Within GGA-PBEsol, tetragonal ordered Mg$_{0.125}$Zn$_{0.875}$S (I-42m) is found to have a calculated band gap of 2.2 eV.
rhombohedral B$_4$CCl$_6$O (R3m) was studied in BEEF-vdW (remark: doubtful), where its hole effective mass (harmonic mean over directions) equals 4.398 m₀.
orthorhombic AgFePd$_3$ (Cmcm) was studied in HISS (remark: doubtful: it relaxed to a cell whose proportions differ from the given one's by over 8%), where its total magnetic moment per atom equals 0.8 Bohr magnetons per atom.
Within HSE, trigonal Hg$_2$Mg$_4$STe$_5$ (P3m1) is found to have a ΔE$_f$ of -0.6 eV per atom.
Within r²SCAN, rhombohedral Pb$_3$Se$_2$Te$_2$Zn (R-3m) is found to have a lattice parameter a of 4.327 Å, a lattice constant c of 42.99 Å, a theoretical density of 7.860 g/cm3 and a mean nearest-neighbor separation of 3.035 Å.
Measurements on BiFeO3 (R3c) find an ordered moment of 3.75 μB (for Fe). Within PBEsol+U, tetragonal BiFeO$_3$ (P4mm) is found to have a maximum local spin moment of 3.987 Bohr magnetons.
tetragonal KORbSb$_2$Sc$_2$ (I4mm) was studied in SevenNet-l3i5 (machine-learned potential), where its ΔE$_f$ equals -1.3 eV per atom.
monoclinic C$_{28}$Cl$_{14}$O$_6$ (P2$_1$/c) was studied in rVV10, where its ΔE$_f$ equals -0.3 eV per atom.
Within r2SCAN+rVV10, HfSnPt2S8 (P2/m) (-1% biaxial strain in the (001) plane) is found to have a lattice parameter a of 6.175 Å, a b of 3.551 Å, a lattice constant c of 11.34 Å, a theoretical density of 6.304 g/cm3, a mean nearest-neighbor separation of 2.459 Å and a minimum first-shell distance around Hf of 2.523 Å.
Within GFN1-xTB (tight binding), orthorhombic CGeSi (Ima2) is found to have a calculated band gap of 0.0 eV.
monoclinic MnPtSi$_2$ (P2$_1$) was studied in MACE-MPA-0 (machine-learned potential) (remark: without LO-TO splitting), where its highest-frequency Γ mode without LO–TO splitting equals 381 cm⁻¹.
Within evGW0@r2SCAN, monoclinic Ga$_2$O$_7$Si$_2$ (C2/m) is found to have a calculated E$_g$^dir of 6.768 eV.
Within PET-OMat-S (machine-learned potential), CoNi4Ag3 (P4mm) is found to have a compression modulus of 136 GPa.
Within r²SCAN, Cd8Se3Te5 (P3m1) is found to have a calculated E$_g$^dir of 0.709 eV.
Y2TaNbSi2 (P-4m2) was studied in HSE03 (remark: without LO-TO splitting), where its highest-frequency Γ mode without LO–TO splitting equals 318 cm⁻¹.
Within GGA-PBEsol, orthorhombic AlCdH$_5$ (Immm) is found to have an atomic volume of 10 Å3/atom.